Computed values

| compound | space group | case | functional | calculated Eg [eV] |
|---|---|---|---|---|
| NaIn4I5 | R-3m | +1.2% biaxial strain in the (0001) plane | r2SCAN | 1.69 |